Calculated properties

Q: What does RPBE give for ordered Ga0.5Al0.5Sb in Cm, #8?
A: The computed smallest direct gap is 0.572 eV.

Q: What does PBE+SOC give for a sheet of ordered MoTe1.5S0.5 (remark: doubtful)?
A: The ionization potential is 5.09 eV.